Simulation summary

At the r2SCAN+D4 level, delta-Sb₂Te shows an elongation of the equilibrium crystal shape of 1, an equilibrium crystal shape (ECS) flatness of 2.33, a percentage area of the main crystallographic form in the equilibrium habit of 50 %, an area-averaged γ of the equilibrium crystal shape (ECS) of 0.30 J/m^2, a formation energy of a 5 nm nanoparticle of 0.027 eV/atom and a degree of sphericity of the equilibrium crystal habit of 0.79.
According to r²SCAN, hexagonal FeInO₃ has an elongation of the equilibrium crystal shape of 1.015, an equilibrium crystal shape (ECS) flatness of 1, a percentage area of the main crystallographic form in the equilibrium habit of 40 %, an area-averaged γ of the equilibrium crystal shape (ECS) of 1.33 J/m^2, a formation energy of a 5 nm nanoparticle of -1.633 eV/atom and a degree of sphericity of the equilibrium crystal habit of 0.95.